C11b Cr2Al: theory against experiment

### Density
| source | value | notes |
|---|---|---|
| DFT (r2SCAN) | 5.87 g/cm³ | calculated |
| DFT (PBEsol) | 5.939 g/cm³ | calculated |
| DFT (PBE) | 5.742 g/cm³ | calculated |
| measured | 5.633 g/cm³ | X-ray |